Relaxed structures from a DFT study of interstitial H near the interface of orthorhombic Hf0.5Zr0.5O2(100) on amorphous Al2O3

They can include metastable forms and reference structures, such as a clean host or a free molecule. Learned potentials proposed many of the starting structures, and made any amorphous part.

A periodic cell (Al108HHf50O362Zr50, charge -1), relaxed in HSE06:
571
Lattice="11.3553 11.343 0 -11.2586 11.343 0 0 0 24.4208" pbc="T T T"
O -7.691 8.175 0.12
O 3.615 8.174 0.114
O -3.767 8.669 0.104
O 7.541 8.666 0.101
O -6.827 10.78 0.096
O 4.479 10.78 0.089
O -5.055 12.943 0.097
O 6.25 12.943 0.094
O -4.147 15.309 0.055
O 7.16 15.31 0.055
O 1.38 3.393 0.167
O -2.677 6.102 0.173
O 1.43 14.736 0.167
O -6.557 15.837 0.232
O 4.75 15.838 0.232
O -2.627 17.444 0.171
O -1.233 10.071 0.389
O 10.076 10.069 0.392
O -0.171 6.458 0.516
O -9.5 10.991 0.519
O 1.806 10.991 0.515
O -2.284 13.528 0.49
O 9.021 13.527 0.487
O -0.122 17.8 0.515
Zr 6.408 11.116 0.947
Zr -4.899 11.116 0.951
Zr 4.146 6.386 1.057
Zr -9.349 12.984 1.135
Zr 1.959 12.982 1.132
Zr 4.194 17.728 1.059
Zr -2.439 4.247 1.153
Zr -0.205 8.313 1.231
Zr -2.389 15.59 1.152
Zr -0.155 19.653 1.231
Hf 1.077 5.066 1.42
Hf 1.126 16.408 1.42
Hf -3.75 7.212 1.508
Hf -8.061 9.734 1.465
Hf 3.246 9.733 1.458
Hf -5.72 14.389 1.468
Hf 5.587 14.388 1.466
Hf -3.701 18.552 1.504
Hf -1.391 11.96 1.552
Hf 9.916 11.96 1.553
O -7.482 13.175 1.801
O 3.825 13.175 1.797
O -3.153 10.962 1.959
O 8.153 10.961 1.955
O -0.658 4.05 2.076
O 1.538 8.609 2.069
O -0.61 15.394 2.078
O 1.586 19.955 2.075
O -5.379 6.186 2.238
O 5.93 6.184 2.237
O -1.856 7.926 2.419
O -1.806 19.267 2.417
O 0.416 1.145 2.488
O 2.798 5.648 2.521
O -6.22 10.221 2.463
O 5.087 10.219 2.453
O 0.464 12.489 2.487
O 2.847 16.99 2.52
O -3.951 14.759 2.563
O 7.355 14.76 2.561
O -7.451 8.008 2.738
O 3.857 8.005 2.73
O -5.207 12.568 2.708
O 6.1 12.566 2.704
O 1.625 3.407 2.788
O -2.941 5.671 2.797
O 1.674 14.75 2.788
O -2.89 17.014 2.798
O -0.754 10.296 2.868
O -0.708 21.641 2.877
O 0.383 6.417 3.093
O -4.205 8.553 3.099
O 7.103 8.553 3.09
O -8.658 10.954 3.115
O 2.647 10.954 3.11
O 0.433 17.761 3.092
O -1.861 13.123 3.208
O 9.445 13.125 3.205
O -6.376 15.3 3.215
O 4.93 15.299 3.214
Zr -2.509 9.658 3.711
Zr 8.795 9.652 3.709
Zr -6.911 11.979 3.729
Zr 4.396 11.978 3.725
Zr -0.158 2.892 3.781
Zr 2.113 7.433 3.788
Zr -0.107 14.235 3.782
Zr 2.164 18.774 3.792
Zr -4.715 5.131 3.866
Zr -4.663 16.473 3.867
Hf 3.075 4.087 4.118
Hf -1.419 6.367 4.079
Hf -5.974 8.65 4.092
Hf 5.333 8.649 4.083
Hf -10.502 10.896 4.106
Hf 0.803 10.899 4.101
Hf -3.697 13.19 4.081
Hf 7.61 13.19 4.078
Hf 3.125 15.429 4.117
Hf -1.367 17.71 4.079
O 0.955 8.866 4.643
O -3.573 11.122 4.627
O 7.744 11.123 4.623
O -8.062 13.37 4.629
O 3.244 13.368 4.628
O -1.286 4.34 4.665
O -5.847 6.619 4.707
O 5.465 6.619 4.707
O -1.23 15.684 4.67
O 1.011 20.207 4.654
O 0.157 1.285 5.122
O 2.422 5.831 5.122
O -2.084 8.102 5.085
O -6.609 10.393 5.115
O 4.702 10.39 5.095
O 0.206 12.629 5.125
O 2.473 17.172 5.119
O -2.027 19.445 5.084
O -4.313 14.881 5.184
O 6.992 14.88 5.181
O 1.327 3.545 5.411
O -3.2 5.828 5.381
O -7.74 8.125 5.387
O 3.569 8.124 5.373
O -0.924 10.373 5.435
O -5.442 12.643 5.376
O 5.866 12.64 5.37
O 1.377 14.89 5.412
O -3.145 17.17 5.384
O -0.862 21.711 5.453
O -0.169 6.575 5.804
O -4.669 8.864 5.797
O 6.651 8.863 5.783
O -9.2 11.096 5.829
O 2.102 11.098 5.826
O -2.405 13.38 5.825
O 8.9 13.374 5.822
O -6.901 15.648 5.839
O 4.405 15.644 5.838
O -0.113 17.92 5.807
Zr -2.556 4.082 6.418
Zr 4.233 6.367 6.409
Zr -0.301 8.632 6.402
Zr -4.794 10.903 6.394
Zr 6.521 10.9 6.384
Zr -9.301 13.13 6.412
Zr 2.008 13.13 6.411
Zr -2.491 15.426 6.425
Zr 4.279 17.706 6.414
Zr -0.24 19.973 6.414
Hf 0.967 5.142 6.729
Hf -3.542 7.416 6.718
Hf -8.043 9.7 6.75
Hf 3.257 9.697 6.737
Hf -1.278 11.962 6.73
Hf 10.031 11.959 6.731
Hf 1.016 16.484 6.734
Hf -3.481 18.765 6.713
Hf -5.758 14.22 6.75
Hf 5.544 14.215 6.75
O -0.722 3.981 7.299
O -5.226 6.261 7.256
O 6.084 6.28 7.263
O 1.537 8.59 7.277
O -3 10.843 7.312
O 8.321 10.829 7.316
O -7.472 13.07 7.305
O 3.837 13.053 7.301
O -0.664 15.334 7.316
O 1.589 19.947 7.31
O 0.463 1.113 7.727
O 2.74 5.668 7.707
O 5.051 10.208 7.745
O 0.513 12.451 7.731
O 2.782 17.021 7.702
O -1.78 7.948 7.758
O -6.252 10.214 7.796
O -3.987 14.761 7.758
O 7.312 14.758 7.75
O -1.721 19.293 7.758
O -2.854 5.672 7.993
O -7.402 7.962 8.008
O 3.903 7.955 7.987
O -0.69 10.203 8.013
O -5.115 12.508 8.041
O 6.208 12.49 8.03
O -2.801 17.018 7.993
O -0.613 21.549 8.049
O 1.618 3.394 8.063
O 1.678 14.729 8.062
O 0.387 6.268 8.443
O -4.136 8.522 8.445
O 7.188 8.528 8.438
O 0.445 17.648 8.449
O -8.606 10.823 8.5
O 2.695 10.792 8.515
O -1.832 13.115 8.488
O 9.465 13.12 8.479
O -6.347 15.331 8.491
O 4.952 15.311 8.494
Zr -4.676 5.155 9.019
Zr 2.123 7.381 9.005
Zr 4.467 11.899 9.039
Zr -4.621 16.5 9.018
Zr 2.186 18.717 9.016
Zr -0.189 2.868 9.053
Zr -2.466 9.711 9.089
Zr 8.849 9.711 9.097
Zr -6.859 11.931 9.056
Zr -0.103 14.186 9.089
Hf -10.47 10.81 9.303
Hf 0.804 10.793 9.28
Hf 3.113 4.011 9.384
Hf -1.407 6.401 9.361
Hf 5.402 8.544 9.378
Hf -5.91 8.581 9.414
Hf -3.632 13.197 9.417
Hf 7.67 13.187 9.423
Hf 3.155 15.309 9.41
Hf -1.352 17.724 9.362
O -5.908 6.547 9.831
O 5.382 6.525 9.838
O 0.84 8.73 9.828
O 1.009 20.152 9.929
O -1.216 4.372 9.999
O -3.596 11.179 9.963
O 7.74 11.175 9.99
O -8.045 13.317 9.952
O 3.252 13.252 9.954
O -1.15 15.706 10.004
O 2.453 5.741 10.246
O 2.526 17.066 10.24
O 0.217 1.193 10.29
O 0.295 12.528 10.315
O -4.209 14.938 10.339
O 7.115 14.936 10.328
O -2.001 8.123 10.416
O 4.812 10.272 10.397
O -1.93 19.451 10.414
O -3.228 5.891 10.548
O -6.554 10.34 10.514
O -3.173 17.227 10.547
O -1.021 10.446 10.618
O 10.326 10.428 10.645
O 1.319 3.483 10.729
O -7.763 8.06 10.671
O 3.51 8.088 10.653
O -5.506 12.703 10.723
O 5.811 12.698 10.705
O 1.409 14.789 10.735
O -4.505 8.912 10.999
O 6.823 8.899 10.997
O -0.187 6.615 11.187
O 1.787 10.686 11.18
O -9.183 10.929 11.198
O -2.344 13.374 11.156
O 8.964 13.373 11.162
O -6.89 15.597 11.239
O 4.468 15.6 11.21
O -0.105 17.943 11.179
Zr -9.385 12.904 11.535
Zr 4.087 6.322 11.647
Zr -0.208 8.785 11.636
Zr 2.05 12.695 11.578
Zr 4.171 17.622 11.646
Zr -2.677 4.166 11.652
Zr -4.772 10.875 11.703
Zr 6.478 10.857 11.698
Zr -2.616 15.502 11.654
Zr -0.182 20.088 11.653
Hf 0.798 5.064 11.894
H 3.713 11.549 11.943
Hf 0.879 16.36 11.881
Hf -3.409 7.432 11.962
Hf -3.378 18.761 11.962
Hf -7.907 9.542 12.119
Hf 3.368 9.65 12.087
Hf 10.046 11.949 12.182
Hf -1.201 11.975 12.16
Hf -5.935 14.088 12.229
Hf 5.358 14.067 12.235
O -5.391 6.867 12.343
O 5.903 6.863 12.336
O -0.854 4.129 12.659
O 2.35 5.931 12.742
O -2.865 10.718 12.694
O 8.425 10.696 12.718
O -0.794 15.462 12.651
O 2.413 17.28 12.732
O 1.47 8.525 12.83
O -7.85 13.333 12.766
O 3.415 13.564 12.77
O 1.566 19.889 12.793
O 0.378 1.643 12.928
O 0.492 12.981 12.926
O -4.146 14.716 12.958
O 7.144 14.737 12.956
O -2.981 5.722 13.098
O -1.61 8.103 13.116
O -2.938 17.048 13.099
O -1.58 19.438 13.126
O -0.138 21.696 13.118
O -6.092 9.79 13.188
O 5.235 9.787 13.203
O -0.234 10.361 13.153
O -5.171 12.256 13.215
O 6.137 12.272 13.211
O -7.482 7.715 13.444
O 3.812 7.712 13.442
O 7.399 8.245 13.841
O -3.893 8.293 13.818
O -1.887 1.981 13.908
Al -0.347 2.984 13.944
O 1.363 3.872 13.922
Al -5.658 7.846 13.882
Al 5.622 7.834 13.878
O 2.84 10.419 13.934
O -8.428 10.453 13.903
O -1.802 13.326 13.899
Al -0.262 14.326 13.941
O 1.388 15.285 13.938
Al 2.107 7.176 14.051
Al -2.59 9.543 14.054
Al 8.663 9.517 14.078
O -6.847 15.148 14.144
Al 2.162 18.516 14.052
Al 2.888 2.91 14.196
Al 1.172 9.893 14.215
Al 2.925 14.369 14.229
O 4.483 15.208 14.198
Al 1.257 21.268 14.194
Al -3.317 14.075 14.357
Al 7.954 14.076 14.356
O 0.307 6.371 14.469
O 0.354 17.755 14.498
Al -3.615 5.756 14.742
Al -1.123 7.369 14.729
Al -3.582 17.097 14.741
Al -1.094 18.717 14.742
O -5.353 6.135 14.808
O 5.928 6.09 14.789
Al -4.846 11.673 14.837
Al 6.434 11.667 14.832
Al 4.206 9.935 15.01
Al -7.086 9.957 15.01
Al 4.474 5.187 15.199
Al 4.54 16.589 15.228
O 1.567 8.414 15.32
O -3.5 10.565 15.258
O 7.769 10.551 15.269
O 1.641 19.79 15.291
O -3.221 4.149 15.409
Al 0.96 4.97 15.404
O 2.752 5.816 15.368
O -1.257 9.06 15.409
O -3.172 15.492 15.411
Al 0.979 16.342 15.423
O 2.805 17.195 15.379
O -1.235 20.411 15.406
O -6.018 8.548 15.495
O 5.277 8.526 15.498
O 7.044 13.147 15.49
O -4.238 13.152 15.486
O 2.365 13.494 15.55
O -0.507 3.874 15.588
O -10.528 10.982 15.641
O -8.901 13.44 15.559
O -0.467 15.228 15.595
O -2.377 6.61 15.733
O 0.781 10.979 15.655
O -2.342 17.95 15.739
O -6.226 11.324 15.813
O 5.055 11.318 15.804
O -8.059 9.942 16.532
O 3.247 9.918 16.544
Al -9.589 12.242 16.513
Al 1.709 12.269 16.498
Al -1.945 4.001 16.648
Al -0.281 9.965 16.604
Al -0.243 21.313 16.586
Al -1.9 15.346 16.654
O 4.448 4.902 16.954
Al -5.172 8.16 16.997
Al 6.126 8.153 16.998
Al 2.207 8.636 16.967
Al -3.081 10.313 16.952
Al 8.213 10.309 16.96
O 4.5 16.286 16.975
Al 2.257 19.996 16.952
O 1.158 5.229 17.228
Al -3.928 13.334 17.184
Al 7.372 13.337 17.183
O 1.205 16.588 17.236
O -2.23 2.337 17.264
O -3.439 8.641 17.33
O 7.861 8.635 17.336
O -2.179 13.682 17.271
O -4.647 6.476 17.442
O 9.817 10.914 17.443
O -4.609 17.81 17.435
Al 2.916 5.659 17.472
O -1.483 10.912 17.452
Al -6.957 11.003 17.496
Al 4.34 10.999 17.491
Al 2.96 17.023 17.484
Al -2.744 6.886 17.667
Al -2.705 18.228 17.674
O 0.479 1.389 17.752
O 3.081 7.375 17.788
O 0.717 9.169 17.833
O -3.943 11.643 17.761
O 7.362 11.648 17.764
O 2.838 11.986 17.841
O 0.526 12.743 17.752
O 3.121 18.74 17.792
O 0.759 20.516 17.813
O -5.958 9.418 17.936
O 5.354 9.42 17.935
O -8.467 11.973 17.864
O -4.811 14.572 17.884
O 6.497 14.581 17.882
Al -5.318 16.207 17.908
Al 5.997 16.218 17.917
O -2.324 5.083 17.988
O -2.28 16.427 17.995
Al -1.19 1.219 18.177
Al -1.139 12.562 18.184
O -0.98 7.149 18.272
O -0.936 18.496 18.271
Al 0.209 5.846 18.602
Al 0.254 17.197 18.611
O -6.196 11.651 19.002
O 5.106 11.652 18.996
Al -9.617 12.42 19.18
Al 1.693 12.422 19.169
O 3.097 5.335 19.301
Al 0.041 8.331 19.32
O 3.138 16.691 19.308
Al 0.087 19.685 19.312
O 1.205 6.989 19.503
Al -4.371 11.446 19.473
Al 6.93 11.447 19.473
O 1.249 18.343 19.505
Al -6.317 9.213 19.618
Al 4.989 9.211 19.614
O -3.329 6.808 19.735
O -5.4 16.283 19.676
O 5.906 16.287 19.682
O -3.283 18.151 19.731
O -1.139 2.087 19.762
O 1.658 2.831 19.757
O -0.469 4.717 19.773
Al 3.048 7.233 19.762
O 3.214 9.194 19.842
O -1.088 13.432 19.767
O 1.71 14.176 19.756
O -0.42 16.061 19.776
Al 3.092 18.588 19.77
O -6.325 7.476 19.879
O 4.983 7.474 19.875
O -8.091 9.2 19.851
Al -2.276 5.137 19.96
O -10.784 11.186 19.993
O 0.524 11.186 19.988
Al -2.229 16.478 19.96
O -1.476 8.9 20.15
O -2.525 11.496 20.074
O 8.779 11.496 20.077
O -1.429 20.247 20.147
Al 3.033 3.876 20.25
Al 3.082 15.225 20.25
O -3.194 3.694 20.318
Al 6.302 6.459 20.349
O -6.824 14.179 20.34
O 4.482 14.182 20.338
O -3.146 15.036 20.321
Al 0.057 3.179 20.407
Al -5.003 6.464 20.353
O -4.915 10.02 20.366
O 6.388 10.02 20.365
Al -6.817 12.422 20.447
Al 4.489 12.425 20.442
O -4.473 12.977 20.365
O 6.831 12.979 20.362
Al 0.109 14.523 20.407
O -8.497 11.882 20.513
O 2.811 11.878 20.5
Al -4.995 14.725 20.48
Al 6.311 14.727 20.483
Al -2.682 13.303 20.644
Al 8.623 13.304 20.641
Al 2.051 10.236 20.747
Al -1.071 10.593 20.668
Al 10.233 10.595 20.672
Al -9.256 10.239 20.757
O 0.823 8.937 20.98
O 0.87 20.284 20.981
Al -2.355 19.04 21.15
Al -2.403 7.695 21.154
O -1.987 5.989 21.571
O -1.941 17.334 21.569
O 3.033 7.167 21.813
O 3.079 18.515 21.817
O 2.49 4.291 21.941
O 2.54 15.636 21.942
O -3.569 8.713 22.04
O 7.738 8.713 22.037
O -6.266 11.644 21.974
O 5.039 11.645 21.969
O 0.191 2.748 22.119
O -4.89 6.261 22.09
Al -4.996 10.299 22.117
Al 6.309 10.299 22.115
O 0.241 14.093 22.12
O -4.843 17.602 22.086
O -5.037 14.872 22.292
O 6.271 14.874 22.293
Al 0.265 8.114 22.417
O -8.527 10.094 22.426
O 2.781 10.093 22.418
O -1.018 10.56 22.421
O 10.287 10.56 22.424
O -2.538 13.407 22.412
O 8.769 13.408 22.409
Al 0.313 19.457 22.415
O 0.463 6.356 22.452
O 0.511 17.699 22.451
O -6.014 8.892 22.57
O 5.293 8.891 22.566
Al 2.121 5.9 22.653
Al 2.169 17.245 22.654
Al 3.59 8.549 22.806
Al -7.717 8.551 22.813
Al 1.766 2.974 22.916
O -1.447 7.983 22.902
Al 1.816 14.319 22.916
O -1.398 19.326 22.9
Al -4.714 7.784 23.121
Al 6.593 7.782 23.117
Al -7.628 11.483 23.112
Al 3.678 11.482 23.106
Al -1.25 5.997 23.299
Al -1.201 17.341 23.297
Al -1.138 2.466 23.426
Al -2.468 9.578 23.414
Al 8.839 9.576 23.413
O -3.893 10.862 23.406
O 7.413 10.861 23.404
O -8.545 12.942 23.39
O 2.761 12.941 23.385
Al -3.978 13.847 23.399
Al -1.088 13.81 23.426
Al 7.331 13.848 23.399
Al -5.206 16.331 23.416
Al 6.102 16.332 23.417
O -1.273 4.221 23.783
O 0.805 8.937 23.84
Al 0.234 10.675 23.827
O -1.224 15.565 23.783
O 0.854 20.278 23.84
Al 0.284 22.016 23.83
O -0.179 1.091 24.237
O -0.13 12.435 24.236
O -5.385 6.688 24.343
O 5.923 6.686 24.341
O 2.425 5.827 24.379
O 2.473 17.171 24.379
